r²SCAN gives Ag4SF4 (C2/m) a reflectance (450 nm) of 15 %, a reflectance (550 nm) of 18 %, a reflectance (633 nm) of 33 % and a reflectance (650 nm) of 35 %.
r²SCAN gives Ga₂In₇ (P3̄1m) a reflectance (450 nm) of 86 %, a reflectance (550 nm) of 86 %, a reflectance (633 nm) of 76 % and a reflectance (650 nm) of 75 %.
r²SCAN predicts that Zr2Pd2Au (Cmcm) has a reflectance (450 nm) of 40 %, a reflectance (550 nm) of 41 %, a reflectance (633 nm) of 45 % and a reflectance (650 nm) of 45 %.
r²SCAN gives Sc₈Y (I4/mmm) a reflectance (450 nm) of 42 %, a reflectance (550 nm) of 43 %, a reflectance (633 nm) of 48 % and a reflectance (650 nm) of 50 %.
r²SCAN predicts that Al₄Zn₂Ca (Cmmm) has a reflectance (450 nm) of 73 %, a reflectance (550 nm) of 71 %, a reflectance (633 nm) of 70 % and a reflectance (650 nm) of 71 %.
r²SCAN gives L12 FePd3 (Pm-3m) a reflectance (450 nm) of 65 %, a reflectance (550 nm) of 67 %, a reflectance (633 nm) of 68 % and a reflectance (650 nm) of 68 %.
r²SCAN predicts that ZnSc₂P (Amm2) has a reflectance (450 nm) of 35 %, a reflectance (550 nm) of 36 %, a reflectance (633 nm) of 35 % and a reflectance (650 nm) of 36 %.
r²SCAN gives CuPt₄Ni (P4/mmm) a reflectance (450 nm) of 64 %, a reflectance (550 nm) of 69 %, a reflectance (633 nm) of 72 % and a reflectance (650 nm) of 73 %.
r²SCAN gives GaIrMg (P6̄m2) a reflectance (450 nm) of 55 %, a reflectance (550 nm) of 51 %, a reflectance (633 nm) of 51 % and a reflectance (650 nm) of 51 %.
r²SCAN gives Ti₄Zr₃ (P6₃/m) a reflectance (450 nm) of 58 %, a reflectance (550 nm) of 60 %, a reflectance (633 nm) of 61 % and a reflectance (650 nm) of 61 %.
r²SCAN predicts that NiCoAs₄ (P2/m) has a reflectance (450 nm) of 54 %, a reflectance (550 nm) of 55 %, a reflectance (633 nm) of 52 % and a reflectance (650 nm) of 51 %.
r²SCAN predicts that Ru₃WSc₂ (P3̄m1) has a reflectance (450 nm) of 57 %, a reflectance (550 nm) of 57 %, a reflectance (633 nm) of 57 % and a reflectance (650 nm) of 57 %.
r²SCAN predicts that AlCuTi₄N₂ (P6̄m2) has a reflectance (450 nm) of 51 %, a reflectance (550 nm) of 49 %, a reflectance (633 nm) of 46 % and a reflectance (650 nm) of 46 %.
r²SCAN predicts that Sn₂ZnTb (P4/nmm) has a reflectance (450 nm) of 59 %, a reflectance (550 nm) of 55 %, a reflectance (633 nm) of 54 % and a reflectance (650 nm) of 53 %.
r²SCAN predicts that InAuAg₂ (I4/mmm) has a reflectance (450 nm) of 82 %, a reflectance (550 nm) of 83 %, a reflectance (633 nm) of 80 % and a reflectance (650 nm) of 79 %.
r²SCAN predicts that PtBe (Pm-3m) has a reflectance (450 nm) of 46 %, a reflectance (550 nm) of 51 %, a reflectance (633 nm) of 54 % and a reflectance (650 nm) of 55 %.
r²SCAN gives MgTa2Ru3 (P4/mmm) a reflectance (450 nm) of 54 %, a reflectance (550 nm) of 55 %, a reflectance (633 nm) of 53 % and a reflectance (650 nm) of 54 %.
r²SCAN predicts that Zn₂Cu₂Pd (Immm) has a reflectance (450 nm) of 51 %, a reflectance (550 nm) of 62 %, a reflectance (633 nm) of 74 % and a reflectance (650 nm) of 75 %.
r²SCAN gives FeMnTiSb (F4̄3m) a reflectance (450 nm) of 53 %, a reflectance (550 nm) of 56 %, a reflectance (633 nm) of 59 % and a reflectance (650 nm) of 59 %.
r²SCAN gives YMgZn4 (P6/mmm) a reflectance (450 nm) of 56 %, a reflectance (550 nm) of 48 %, a reflectance (633 nm) of 51 % and a reflectance (650 nm) of 55 %.
r²SCAN gives Ag₄Cu₃ (I4/mmm) a reflectance (450 nm) of 58 %, a reflectance (550 nm) of 75 %, a reflectance (633 nm) of 90 % and a reflectance (650 nm) of 91 %.
r²SCAN predicts that Zn₉Pt₄Ba (I4/mcm) has a reflectance (450 nm) of 54 %, a reflectance (550 nm) of 64 %, a reflectance (633 nm) of 70 % and a reflectance (650 nm) of 70 %.
r²SCAN gives RhMoTi₂ (P4/mmm) a reflectance (450 nm) of 61 %, a reflectance (550 nm) of 62 %, a reflectance (633 nm) of 65 % and a reflectance (650 nm) of 65 %.
r²SCAN gives Ti4GeSbN2 (P-6m2) a reflectance (450 nm) of 52 %, a reflectance (550 nm) of 55 %, a reflectance (633 nm) of 54 % and a reflectance (650 nm) of 55 %.